Simulation summary

Calculations on orthorhombic Zr$_2$Ni$_2$Zn (Immm) with DFT (r2SCAN) yield a colour parameter L* of 78, an a* (CIELAB colour) of 1, a CIE b* of 1 and a CIE 1976 a,b chroma of 2.
Calculations on NbAs (I41md) with DFT (r2SCAN) yield a colour parameter L* of 75, an a* (CIELAB colour) of 2, a CIE b* of 2 and a CIE 1976 a,b chroma of 3.